As$_3$Be$_2$Mn$_2$Rb (P4mm, tetragonal) was studied in r²SCAN+rVV10, where its E$_{form}$ equals -0.42 eV/atom.
Within r2SCAN, BaRh3Pb2 (P6mm) (no spin) is found to have an E$_{form}$ of -0.32 eV/atom.
Fe$_6$Na$_3$O$_{10}$ (P1, triclinic) was studied in r²SCAN+U, where its E$_{form}$ equals -1.70 eV/atom.
Within r²SCAN+rVV10, ArK$_2$Te (Fm-3m, cubic) is found to have an E$_{form}$ of -0.92 eV/atom.
LaPtSi3 (I4mm) was studied in PBE, where its E$_{form}$ equals -0.85 eV/atom.
Rb2HgPdF6 (I4/m) was studied in r2SCAN, where its E$_{form}$ equals -2.14 eV/atom.
ordered RbI$_{0.6}$Br$_{0.2}$Cl$_{0.2}$ (I4mm, tetragonal) was studied in r²SCAN+rVV10, where its E$_{form}$ equals -1.86 eV/atom.
Within r2SCAN, Co$_4$MnTh (F-43m, cubic) is found to have an E$_{form}$ of -0.06 eV/atom.
FeIK$_2$O$_6$ (Fm-3m, cubic) was studied in HSE06, where its E$_{form}$ equals -1.07 eV/atom.
Within r2SCAN, AsCoNaO$_4$ (R-3, rhombohedral) is found to have an E$_{form}$ of -1.53 eV/atom.
Within r2SCAN, As$_2$GeSn$_2$ (P-3m1, trigonal) is found to have an E$_{form}$ of -0.04 eV/atom.
EuH$_2$O$_4$Si (C2, monoclinic) was studied in r2SCAN, where its E$_{form}$ equals -2.33 eV/atom.